Computed values

When Cu2In (Cmcm, orthorhombic) is calculated with r²SCAN+SOC (remark: doubtful), the energy difference ΔE with respect to the Fd-3m phase is 45.38 meV/atom.